Simulation summary

compound & space group & method & result \\
\hline
cubic Laves phase lanthanum dialuminide & Fd-3m, No. 227 & hybrid DFT (HSE06) & elastic constant C33 151 GPa; elastic constant C44 43.2 GPa; elastic constant C66 43.2 GPa \\
Pt2Ce & Fd-3m, No. 227 & B3LYP & spin moment of Ce 1.02 μB \\